Relaxed structures from a DFT study of C on Al's site next to Ca on Al's site in Al2O3 (R-3c)

They can include metastable forms and reference structures, such as a clean host or a free molecule. Learned potentials proposed many of the starting structures, and made any amorphous part.

A periodic cell (Al74CCaO114), relaxed in HSE06:
190
Lattice="4.7529 10.9763 -4.3267 7.1293 -9.6043 -4.3267 -11.8822 -1.372 -4.3267" pbc="T T T"
O -0.709 -1.479 -11.894
O 1.648 0.128 -11.91
O -0.922 1.373 -11.902
Al 0.012 0.018 -11.072
Al 0.022 -2.712 -10.571
Al -2.375 1.37 -10.583
Al 2.368 1.394 -10.591
O -1.446 -0.01 -9.751
O -3.851 4.072 -9.78
O -1.63 -5.362 -9.728
O -3.823 -4.12 -9.732
O 0.923 -4.015 -9.697
O -1.64 -2.844 -9.737
O 3.482 -2.621 -9.692
O 5.384 -1.384 -9.68
O -4.026 -1.261 -9.742
O 0.772 -1.238 -9.737
O 3.303 0.035 -9.724
O 5.467 1.2 -9.724
O -4.026 1.251 -9.737
O 0.735 1.269 -9.745
O -1.65 2.848 -9.727
O 3.098 2.86 -9.731
O 0.908 4.124 -9.711
O -1.661 5.362 -9.742
Al -4.76 -5.494 -8.881
Al 0.006 -5.469 -8.9
Al -2.372 -1.371 -8.894
Al -4.768 2.734 -8.913
Al -0.01 2.737 -8.903
Al 4.75 2.754 -8.902
Al 7.211 -1.379 -8.831
Al 2.376 -1.269 -8.832
Al -2.377 6.862 -8.726
Al -4.759 -8.223 -8.412
Al -2.376 -4.119 -8.393
Al -4.752 -0.004 -8.415
Al -0.006 0 -8.432
Al 9.531 0.015 -8.412
Al 4.726 0.079 -8.361
Al -2.401 4.117 -8.438
Al 2.376 4.122 -8.417
Al -4.74 8.244 -8.441
Al 2.334 -4.192 -8.341
O -3.187 5.523 -7.674
O -0.814 6.865 -7.721
O -3.129 8.218 -7.68
O -0.94 -9.569 -7.579
O -3.115 -8.334 -7.565
O -5.481 -6.749 -7.567
O -0.741 -6.744 -7.574
O -3.298 -5.488 -7.57
O 1.431 -5.527 -7.552
O -5.479 -4.23 -7.577
O -0.719 -4.225 -7.57
O -3.105 -2.629 -7.582
O 1.69 -2.612 -7.61
O 6.409 -2.63 -7.562
O -5.672 -1.367 -7.583
O -0.907 -1.383 -7.592
O 8.604 -1.367 -7.553
O -3.101 -0.125 -7.585
O 1.645 -0.089 -7.561
O 6.398 -0.126 -7.595
O -5.491 1.468 -7.578
O -0.715 1.474 -7.627
O 4.002 1.518 -7.557
O 8.78 1.475 -7.569
O 6.199 2.732 -7.578
O 1.441 2.769 -7.553
O -5.533 3.961 -7.633
O 4.022 4.01 -7.58
O 8.783 3.994 -7.575
O -7.836 5.607 -7.571
O 1.669 5.603 -7.565
O 3.953 -4.153 -7.502
O 3.849 -1.313 -7.528
O -3.302 2.736 -7.544
O -0.787 4.042 -7.478
O -5.647 6.87 -7.546
Al -4.763 5.414 -6.872
Al 0.003 5.602 -6.811
Al -2.443 9.603 -6.825
Al -7.131 -6.855 -6.73
Al -2.386 -6.85 -6.734
Al 2.391 -6.897 -6.71
Al -4.769 -2.747 -6.732
Al 0.015 -2.741 -6.739
Al 4.734 -2.738 -6.663
Al 9.555 -2.718 -6.695
Al -2.355 1.322 -6.734
Al -7.14 1.359 -6.735
Al 2.364 1.388 -6.705
Al 7.132 1.373 -6.733
Al 4.763 5.487 -6.746
Al 4.745 -5.486 -6.31
Al -2.381 -1.414 -6.25
Al -4.79 2.726 -6.266
Al 0.015 2.723 -6.268
Al 4.745 2.751 -6.253
Al 2.393 6.868 -6.258
Al 2.363 -9.63 -6.25
Al -4.774 -5.475 -6.231
Al -0.003 -5.499 -6.247
Al -7.134 -1.389 -6.235
Al 2.385 -1.358 -6.211
Al 7.133 -1.375 -6.211
Al -9.49 2.748 -6.229
Al 7.142 6.867 -6.241
O -3.979 -3.993 -5.462
O -8.806 -1.452 -5.453
O -1.521 2.339 -5.452
O -4.285 4.307 -5.477
O -1.657 6.05 -5.532
O 3.082 -8.155 -5.382
O 0.915 -6.876 -5.409
O 5.68 -6.852 -5.404
O -1.648 -5.605 -5.408
O 3.101 -5.613 -5.403
O 7.886 -5.596 -5.381
O -8.787 -3.995 -5.42
O 0.744 -4.006 -5.428
O 5.469 -3.995 -5.392
O -1.437 -2.767 -5.419
O -6.201 -2.741 -5.434
O 3.29 -2.717 -5.372
O -4.031 -1.478 -5.411
O 0.734 -1.488 -5.42
O 5.487 -1.477 -5.399
O -1.662 -0.001 -5.396
O -6.409 0.11 -5.405
O 3.112 0.127 -5.401
O -8.591 1.373 -5.414
O -3.841 1.379 -5.399
O 0.944 1.363 -5.411
O 5.669 1.368 -5.424
O -6.428 2.631 -5.415
O 3.085 2.651 -5.414
O 5.464 4.219 -5.431
O 0.591 4.301 -5.368
O 3.279 5.482 -5.408
O 5.474 6.746 -5.413
O 0.737 6.754 -5.381
C -2.369 7.065 -5.444
O 3.106 8.343 -5.398
O 0.907 9.58 -5.402
Ca -2.305 4.137 -4.858
Al 4.75 -8.222 -4.578
Al -2.371 -4.115 -4.579
Al 2.383 -4.126 -4.563
Al -9.517 0.005 -4.58
Al -4.759 0.003 -4.565
Al -0.015 -0.006 -4.573
Al 4.755 0.005 -4.552
Al 2.367 4.11 -4.56
Al 4.763 8.231 -4.568
Al 2.38 -6.864 -4.083
Al -4.746 -2.735 -4.127
Al 0.006 -2.749 -4.09
Al 4.75 -2.748 -4.053
Al -7.136 1.388 -4.093
Al -2.375 1.35 -4.07
Al 2.369 1.365 -4.073
Al 4.722 5.478 -4.112
Al 0.121 5.507 -3.942
O 1.644 -5.381 -3.256
O -3.087 -2.857 -3.252
O 1.451 -0.01 -3.255
O 4.023 1.265 -3.255
O 1.641 2.869 -3.256
O 3.828 4.105 -3.251
O -0.912 -4.12 -3.247
O 3.824 -4.121 -3.246
O 1.644 -2.861 -3.249
O -5.496 -1.28 -3.218
O -0.721 -1.275 -3.238
O 4.027 -1.253 -3.249
O -3.312 -0.022 -3.237
O -5.498 1.242 -3.234
O -0.721 1.244 -3.229
O -3.108 2.785 -3.175
O 1.725 5.396 -3.212
O -0.833 4.192 -3.143
Al -2.371 -1.379 -2.413
Al 2.38 -1.38 -2.404
Al 0 2.749 -2.385
Al 0.002 -0.002 -1.928
O 0.912 -1.37 -1.076
O -1.656 -0.117 -1.08
O 0.723 1.488 -1.084

A periodic cell (Al74CCaO114, charge -1, net moment 1 μB), relaxed in HSE06:
190
Lattice="4.7529 10.9763 -4.3267 7.1293 -9.6043 -4.3267 -11.8822 -1.372 -4.3267" pbc="T T T"
O -0.741 -1.472 -11.892
O 1.639 0.114 -11.897
O -0.923 1.376 -11.901
Al -0.008 0.005 -11.052
Al -0.009 -2.738 -10.567
Al -2.384 1.379 -10.585
Al 2.383 1.361 -10.577
O -3.847 -4.118 -9.754
O 0.769 -4.145 -9.768
O -3.838 4.081 -9.765
O -1.677 -5.387 -9.73
O 2.778 -2.851 -9.692
O -1.675 -2.849 -9.739
O -4.021 -1.259 -9.725
O 0.667 -1.226 -9.721
O 5.596 -1.03 -9.691
O -1.478 0.022 -9.716
O 3.286 -0.006 -9.729
O -4.026 1.263 -9.726
O 0.719 1.271 -9.735
O 5.467 1.34 -9.746
O -1.647 2.849 -9.737
O 3.101 2.859 -9.744
O 0.925 4.122 -9.744
O -1.649 5.365 -9.745
Al -4.77 -5.496 -8.912
Al -0.012 -5.494 -8.901
Al -2.383 -1.375 -8.891
Al 2.311 -1.366 -8.864
Al 7.159 -1.31 -8.88
Al -4.767 2.745 -8.882
Al -0.001 2.754 -8.925
Al 4.757 2.766 -8.899
Al -2.385 6.845 -8.803
Al -4.766 -8.23 -8.412
Al 2.433 -4.177 -8.424
Al -2.386 -4.12 -8.411
Al -4.766 -0.004 -8.414
Al -0.02 0.011 -8.408
Al 4.772 0.027 -8.421
Al 9.518 0.021 -8.412
Al -2.391 4.116 -8.42
Al 2.407 4.105 -8.446
Al -4.743 8.226 -8.407
O -3.182 5.541 -7.662
O -0.927 -9.602 -7.574
O -3.113 -8.341 -7.582
O -5.481 -6.751 -7.579
O -0.738 -6.754 -7.581
O -3.309 -5.497 -7.591
O 1.429 -5.495 -7.562
O -5.483 -4.233 -7.584
O -0.757 -4.226 -7.553
O -3.109 -2.634 -7.576
O 6.395 -2.647 -7.63
O -5.669 -1.382 -7.572
O -0.939 -1.359 -7.557
O 3.838 -1.366 -7.586
O 8.586 -1.373 -7.582
O -3.122 -0.127 -7.571
O 1.633 -0.105 -7.566
O -5.462 1.476 -7.563
O 4.041 1.488 -7.572
O 8.785 1.488 -7.559
O 1.494 2.716 -7.603
O 6.213 2.755 -7.553
O -5.506 3.983 -7.615
O -0.69 3.981 -7.587
O 4.031 4.005 -7.579
O 8.787 4.006 -7.577
O -7.885 5.607 -7.6
O 1.711 5.594 -7.605
O -0.825 6.784 -7.637
O -5.71 6.865 -7.588
O -3.106 8.176 -7.637
O 3.981 -4.149 -7.484
O 1.62 -2.627 -7.515
O 6.421 -0.092 -7.527
O -0.736 1.498 -7.534
O -3.269 2.737 -7.55
Al -2.417 1.328 -6.768
Al 0.1 5.447 -6.823
Al -7.132 -6.856 -6.731
Al -2.379 -6.86 -6.749
Al 2.35 -6.871 -6.716
Al -4.753 -2.751 -6.728
Al -0.008 -2.746 -6.727
Al 4.74 -2.742 -6.714
Al 9.52 -2.735 -6.715
Al 2.419 1.341 -6.731
Al -7.105 1.366 -6.726
Al 7.142 1.385 -6.718
Al -4.807 5.47 -6.72
Al 4.764 5.49 -6.733
Al -2.372 9.583 -6.741
Al 4.65 -5.481 -6.363
Al -4.762 -5.482 -6.258
Al 0.004 -5.477 -6.262
Al -9.493 2.732 -6.251
Al 0.13 2.731 -6.307
Al 4.776 2.739 -6.257
Al 2.404 6.872 -6.265
Al 2.359 -9.602 -6.239
Al -7.124 -1.39 -6.235
Al -2.375 -1.366 -6.242
Al 2.362 -1.399 -6.241
Al 7.13 -1.358 -6.247
Al -4.737 2.803 -6.208
Al 7.139 6.861 -6.236
Ca -2.369 6.725 -5.912
O 7.847 -5.602 -5.45
O 0.89 4.203 -5.474
O -4.167 4.287 -5.457
O 3.073 -8.143 -5.359
O 0.909 -6.846 -5.405
O 5.687 -6.84 -5.431
O -1.642 -5.601 -5.424
O 3.076 -5.597 -5.384
O -8.779 -3.999 -5.417
O -3.994 -4.003 -5.442
O 0.715 -3.997 -5.393
O 5.489 -4.029 -5.443
O -6.191 -2.76 -5.407
O -1.458 -2.726 -5.402
O 3.294 -2.719 -5.357
O -8.789 -1.472 -5.431
O -4.013 -1.475 -5.408
O 0.712 -1.467 -5.389
O 5.488 -1.493 -5.414
O -6.39 0.101 -5.41
O 3.116 0.093 -5.412
O -1.651 0.179 -5.415
O -8.587 1.361 -5.412
O -3.782 1.413 -5.396
O 0.955 1.361 -5.412
O 5.679 1.367 -5.398
O -6.416 2.609 -5.409
O 3.142 2.602 -5.411
O 5.473 4.221 -5.417
O 3.312 5.495 -5.416
O 0.704 6.738 -5.434
O 5.481 6.751 -5.415
O 3.106 8.351 -5.412
O 0.954 9.628 -5.402
O -1.255 5.05 -5.277
O -1.433 2.756 -5.244
Al 4.748 -8.208 -4.586
Al -2.361 -4.114 -4.586
Al 2.37 -4.113 -4.56
Al -9.501 -0.009 -4.562
Al -4.744 0.001 -4.558
Al -0.006 0.016 -4.562
Al 4.76 -0.012 -4.559
C -1.572 3.937 -4.61
Al 2.451 4.083 -4.578
Al 4.757 8.233 -4.56
Al 2.379 -6.854 -4.082
Al -4.753 -2.763 -4.088
Al 4.746 -2.754 -4.083
Al 0.009 -2.733 -4.083
Al -7.131 1.368 -4.088
Al 2.395 1.352 -4.083
Al 0.141 5.54 -4.098
Al 4.753 5.5 -4.094
Al -2.421 1.416 -4.012
O -0.859 4.036 -3.376
O -5.467 -1.259 -3.252
O -5.485 1.254 -3.253
O 3.843 4.107 -3.251
O 1.647 -5.373 -3.24
O -0.91 -4.108 -3.248
O 3.832 -4.118 -3.243
O -3.095 -2.861 -3.244
O 1.646 -2.853 -3.238
O -0.736 -1.254 -3.246
O 4.036 -1.26 -3.24
O -3.3 -0.008 -3.242
O 1.457 -0.004 -3.244
O -0.724 1.25 -3.237
O 4.039 1.256 -3.245
O 1.664 2.84 -3.246
O 1.69 5.375 -3.243
O -3.14 2.76 -3.095
Al -2.38 -1.367 -2.402
Al 2.386 -1.378 -2.394
Al 0.031 2.682 -2.366
Al 0.003 -0.019 -1.92
O 0.915 -1.371 -1.082
O -1.642 -0.098 -1.08
O 0.73 1.471 -1.077

A periodic cell (Al74CCaO114, charge -2), relaxed in HSE06:
190
Lattice="4.7529 10.9763 -4.3267 7.1293 -9.6043 -4.3267 -11.8822 -1.372 -4.3267" pbc="T T T"
O -0.754 -1.474 -11.895
O 1.641 0.107 -11.901
O -0.918 1.368 -11.884
Al -0.006 0 -11.057
Al -0.03 -2.742 -10.573
Al -2.384 1.383 -10.573
Al 2.392 1.362 -10.583
O -3.856 -4.124 -9.758
O 0.767 -4.15 -9.779
O -3.856 4.092 -9.755
O 0.954 4.115 -9.764
O -1.679 -5.384 -9.734
O -1.685 -2.852 -9.742
O 2.772 -2.862 -9.69
O -4.025 -1.266 -9.725
O 0.666 -1.234 -9.724
O 5.608 -1.015 -9.699
O -1.478 0.014 -9.717
O 3.291 -0.009 -9.732
O -4.041 1.245 -9.74
O 0.733 1.26 -9.744
O 5.473 1.345 -9.749
O -1.651 2.841 -9.713
O 3.12 2.858 -9.747
O -1.646 5.372 -9.713
Al 0.008 2.748 -8.962
Al -4.776 -5.505 -8.902
Al -0.017 -5.493 -8.903
Al -2.389 -1.375 -8.891
Al 2.312 -1.369 -8.865
Al 7.161 -1.37 -8.886
Al -4.763 2.747 -8.905
Al 4.773 2.772 -8.9
Al -2.394 6.85 -8.824
Al 2.417 4.098 -8.453
Al -4.772 -8.225 -8.399
Al 2.437 -4.175 -8.412
Al -2.391 -4.12 -8.418
Al -4.769 0.001 -8.414
Al -0.018 0.008 -8.417
Al 4.784 0.025 -8.422
Al 9.503 0.016 -8.415
Al -4.746 8.228 -8.415
Al -2.389 4.123 -8.181
O 6.366 -2.675 -7.669
O -0.537 4.004 -7.667
O -3.259 5.618 -7.694
O -0.923 -9.599 -7.575
O -3.106 -8.357 -7.566
O -0.738 -6.751 -7.584
O -3.305 -5.481 -7.576
O 1.427 -5.489 -7.566
O -5.481 -4.225 -7.572
O -0.757 -4.223 -7.56
O -3.109 -2.632 -7.576
O -5.67 -1.379 -7.572
O -0.938 -1.36 -7.559
O 3.836 -1.364 -7.592
O 8.576 -1.387 -7.587
O -3.117 -0.126 -7.569
O 1.635 -0.11 -7.568
O -5.502 1.463 -7.568
O -0.713 1.496 -7.569
O 4.054 1.484 -7.571
O 8.784 1.482 -7.561
O -3.348 2.649 -7.621
O 1.538 2.695 -7.607
O 6.216 2.757 -7.559
O -5.52 3.98 -7.609
O 4.039 4.006 -7.581
O 8.786 4.004 -7.551
O -7.897 5.603 -7.604
O 1.736 5.596 -7.606
O -0.833 6.795 -7.643
O -5.728 6.874 -7.591
O -3.105 8.199 -7.648
O -5.487 -6.748 -7.543
O 3.989 -4.137 -7.513
O 1.616 -2.627 -7.517
O 6.423 -0.103 -7.527
Al -2.379 -6.856 -6.755
Al -2.394 1.341 -6.757
Al 0.134 5.492 -6.824
Al 2.377 -6.851 -6.712
Al -4.753 -2.75 -6.728
Al 9.494 -2.76 -6.734
Al -0.011 -2.746 -6.727
Al 4.74 -2.748 -6.715
Al 2.436 1.331 -6.734
Al -7.13 1.361 -6.726
Al 7.139 1.381 -6.722
Al -4.834 5.478 -6.72
Al 4.767 5.493 -6.737
Al -2.365 9.597 -6.746
Al -7.138 -6.855 -6.648
Al 4.757 -5.479 -6.455
Al 0.011 -5.477 -6.263
Al 7.123 -1.363 -6.252
Al 0.17 2.719 -6.334
Al 4.773 2.741 -6.256
Al 2.398 6.866 -6.254
Al 2.367 -9.598 -6.236
Al -4.769 -5.483 -6.247
Al -7.128 -1.389 -6.239
Al -2.378 -1.36 -6.246
Al 2.359 -1.401 -6.242
Al -9.51 2.73 -6.239
Al -4.771 2.768 -6.236
Al 7.142 6.862 -6.238
C -1.984 4.007 -5.985
Ca -2.377 6.775 -5.926
O -1.594 2.779 -5.525
O 0.849 4.184 -5.456
O -4.179 4.258 -5.456
O 3.085 -8.141 -5.361
O 5.688 -6.868 -5.381
O 0.92 -6.84 -5.407
O -1.63 -5.597 -5.423
O 3.103 -5.597 -5.403
O -8.79 -3.978 -5.431
O -3.991 -4.001 -5.433
O 0.719 -3.994 -5.398
O 5.473 -3.994 -5.401
O -6.192 -2.753 -5.411
O -1.458 -2.723 -5.404
O 3.287 -2.715 -5.361
O -8.795 -1.465 -5.438
O -4.013 -1.475 -5.407
O 0.708 -1.462 -5.392
O 5.485 -1.484 -5.421
O -6.395 0.099 -5.406
O 3.109 0.095 -5.414
O -1.652 0.181 -5.418
O -8.585 1.359 -5.41
O -3.806 1.4 -5.399
O 0.943 1.363 -5.413
O 5.671 1.365 -5.402
O -6.427 2.608 -5.409
O 3.135 2.609 -5.406
O 5.469 4.223 -5.422
O -1.345 4.983 -5.402
O 3.306 5.489 -5.417
O 0.677 6.691 -5.441
O 5.475 6.753 -5.418
O 3.1 8.345 -5.412
O 0.949 9.613 -5.403
O 7.9 -5.618 -5.344
Al 4.753 -8.207 -4.569
Al -2.353 -4.113 -4.584
Al 2.389 -4.126 -4.57
Al -9.51 -0.006 -4.566
Al -4.746 0.005 -4.557
Al -0.017 0.022 -4.559
Al 4.756 -0.015 -4.562
Al 2.425 4.095 -4.559
Al 4.751 8.235 -4.565
Al 2.401 -6.844 -4.085
Al -4.753 -2.759 -4.094
Al 4.75 -2.768 -4.082
Al 0.016 -2.73 -4.085
Al -7.127 1.369 -4.086
Al 2.386 1.362 -4.079
Al 4.745 5.494 -4.096
Al -2.434 1.446 -4.013
Al 0 5.338 -4.032
O -5.462 -1.253 -3.256
O 1.447 0 -3.251
O -0.736 1.278 -3.27
O 1.665 5.357 -3.251
O 1.646 -5.372 -3.25
O -0.905 -4.1 -3.246
O 3.83 -4.118 -3.225
O -3.097 -2.862 -3.24
O 1.645 -2.849 -3.243
O 4.035 -1.26 -3.246
O -0.741 -1.249 -3.248
O -3.298 -0.001 -3.241
O 4.03 1.249 -3.247
O -5.482 1.262 -3.248
O 1.671 2.835 -3.23
O 3.836 4.11 -3.249
O -3.143 2.787 -3.138
O -0.8 4.097 -3.09
Al -2.382 -1.364 -2.402
Al 2.38 -1.375 -2.402
Al 0.01 2.727 -2.355
Al -0.003 -0.003 -1.923
O 0.905 -1.367 -1.088
O -1.646 -0.102 -1.083
O 0.729 1.467 -1.081

A periodic cell (Al74CCaO114), relaxed in DD-r2SCAN (32.2% exact exchange):
190
Lattice="4.7188 10.8976 -4.2966 7.0782 -9.5354 -4.2966 -11.797 -1.3622 -4.2966" pbc="T T T"
O -0.707 -1.468 -11.809
O 1.634 0.126 -11.825
O -0.916 1.364 -11.817
Al 0.011 0.018 -10.992
Al 0.019 -2.692 -10.497
Al -2.359 1.361 -10.508
Al 2.351 1.384 -10.516
O -1.62 -5.324 -9.658
O -3.799 -4.09 -9.663
O -1.63 -2.823 -9.668
O -3.998 -1.252 -9.672
O 0.765 -1.23 -9.668
O -1.437 -0.01 -9.681
O 3.277 0.034 -9.654
O -3.998 1.244 -9.667
O 5.427 1.193 -9.653
O 0.729 1.26 -9.675
O -1.639 2.827 -9.657
O 3.075 2.838 -9.66
O -3.825 4.044 -9.707
O -1.65 5.325 -9.671
O 0.914 -3.985 -9.627
O 3.455 -2.606 -9.627
O 5.344 -1.372 -9.615
O 0.899 4.094 -9.641
Al -4.727 -5.455 -8.817
Al 0.005 -5.43 -8.835
Al -2.357 -1.361 -8.83
Al 7.158 -1.367 -8.768
Al 2.357 -1.263 -8.77
Al -4.736 2.715 -8.847
Al -0.011 2.716 -8.837
Al 4.714 2.734 -8.837
Al -2.361 6.813 -8.663
Al -4.726 -8.164 -8.352
Al -4.719 -0.004 -8.355
Al -0.007 -0.001 -8.372
Al 9.461 0.015 -8.353
Al -2.385 4.088 -8.377
Al 2.357 4.093 -8.357
Al -4.708 8.184 -8.38
Al 2.318 -4.163 -8.282
Al -2.36 -4.09 -8.334
Al 4.691 0.078 -8.302
O -0.809 6.817 -7.663
O 1.676 -2.594 -7.555
O -0.711 1.462 -7.572
O -5.495 3.935 -7.577
O -3.164 5.483 -7.613
O -3.108 8.159 -7.621
O -0.933 -9.501 -7.524
O -3.094 -8.273 -7.51
O -5.443 -6.701 -7.512
O -0.738 -6.697 -7.518
O 1.419 -5.487 -7.497
O -3.275 -5.449 -7.515
O -5.441 -4.199 -7.522
O -0.716 -4.194 -7.516
O 3.926 -4.122 -7.451
O -3.085 -2.612 -7.527
O 6.36 -2.609 -7.509
O -5.632 -1.357 -7.528
O -0.901 -1.374 -7.538
O 8.541 -1.357 -7.499
O 3.822 -1.306 -7.477
O -3.08 -0.124 -7.531
O 1.633 -0.089 -7.507
O 6.35 -0.123 -7.541
O -5.453 1.458 -7.523
O 3.972 1.506 -7.502
O 8.715 1.464 -7.514
O -3.278 2.718 -7.487
O 1.43 2.748 -7.498
O 6.154 2.713 -7.523
O 3.991 3.982 -7.525
O 8.718 3.967 -7.519
O -7.782 5.566 -7.516
O 1.654 5.561 -7.51
O -5.608 6.822 -7.493
O -0.784 4.012 -7.422
Al -4.732 5.378 -6.817
Al -0.001 5.562 -6.759
Al -2.424 9.534 -6.772
Al -7.081 -6.806 -6.68
Al -2.37 -6.802 -6.683
Al 2.372 -6.846 -6.662
Al -4.736 -2.727 -6.683
Al 0.014 -2.722 -6.689
Al -7.09 1.35 -6.685
Al -2.338 1.31 -6.684
Al 2.347 1.377 -6.656
Al 7.079 1.364 -6.683
Al 4.727 5.447 -6.695
Al 4.7 -2.718 -6.614
Al 9.484 -2.699 -6.646
Al 4.711 -5.447 -6.268
Al 2.345 -9.56 -6.205
Al -0.005 -5.46 -6.202
Al -4.741 -5.436 -6.186
Al -7.084 -1.379 -6.191
Al -2.366 -1.406 -6.206
Al 7.08 -1.364 -6.167
Al 2.367 -1.349 -6.168
Al -9.423 2.728 -6.185
Al -4.757 2.707 -6.221
Al 0.016 2.701 -6.223
Al 4.71 2.731 -6.208
Al 2.374 6.819 -6.213
Al 7.089 6.818 -6.197
O -1.64 6.008 -5.492
O 0.907 -6.826 -5.369
O 5.637 -6.803 -5.364
O -1.637 -5.564 -5.368
O 3.078 -5.572 -5.365
O -8.724 -3.968 -5.379
O -3.952 -3.965 -5.42
O 0.738 -3.979 -5.387
O 5.429 -3.967 -5.353
O -6.159 -2.722 -5.393
O -1.429 -2.748 -5.38
O -4.004 -1.467 -5.372
O 0.728 -1.477 -5.38
O 5.447 -1.466 -5.36
O -8.742 -1.442 -5.411
O -1.651 -0.005 -5.356
O -6.364 0.109 -5.365
O 3.09 0.125 -5.363
O -8.532 1.362 -5.374
O -3.814 1.369 -5.36
O 0.937 1.352 -5.371
O 5.627 1.359 -5.384
O -1.506 2.315 -5.41
O -6.384 2.612 -5.375
O 3.062 2.633 -5.374
O 5.424 4.189 -5.39
O -4.259 4.274 -5.434
O 3.253 5.442 -5.369
O 5.434 6.698 -5.374
C -2.353 7.015 -5.41
O 3.083 8.283 -5.359
O 0.899 9.512 -5.363
O 3.059 -8.096 -5.343
O 7.829 -5.555 -5.341
O 3.265 -2.698 -5.334
O 0.584 4.269 -5.327
O 0.732 6.708 -5.342
Ca -2.286 4.106 -4.833
Al 4.715 -8.163 -4.543
Al -2.355 -4.086 -4.544
Al 2.365 -4.097 -4.528
Al -9.449 0.005 -4.544
Al -4.725 0.003 -4.531
Al -0.016 -0.007 -4.538
Al 4.72 0.005 -4.517
Al 2.348 4.081 -4.526
Al 4.728 8.172 -4.533
Al 2.362 -6.814 -4.054
Al -4.713 -2.714 -4.097
Al 0.005 -2.73 -4.061
Al -7.087 1.377 -4.063
Al 4.687 5.439 -4.081
Al 4.715 -2.729 -4.024
Al -2.358 1.34 -4.04
Al 2.352 1.355 -4.044
Al 0.116 5.469 -3.915
O 1.631 -5.344 -3.231
O -0.907 -4.091 -3.222
O 3.797 -4.092 -3.221
O -3.067 -2.835 -3.228
O 1.632 -2.84 -3.224
O -5.457 -1.27 -3.195
O -0.717 -1.267 -3.213
O 3.996 -1.245 -3.224
O -3.288 -0.022 -3.212
O 1.441 -0.011 -3.23
O -5.46 1.235 -3.21
O -0.717 1.234 -3.204
O 3.992 1.256 -3.23
O -3.087 2.765 -3.152
O 1.627 2.848 -3.231
O 3.799 4.076 -3.226
O 1.709 5.358 -3.189
O -0.827 4.162 -3.12
Al -2.355 -1.369 -2.393
Al 2.362 -1.371 -2.384
Al -0.002 2.729 -2.366
Al 0.001 -0.002 -1.913
O 0.904 -1.361 -1.067
O -1.645 -0.115 -1.07
O 0.718 1.477 -1.074
